hexagonal F5 Si1 Y3 (space group No. 189), neutral missing Y atom (V_Y), 27-atom cell by DFT (PBE) → max. atomic spin moment m_s 0.085 Bohr magnetons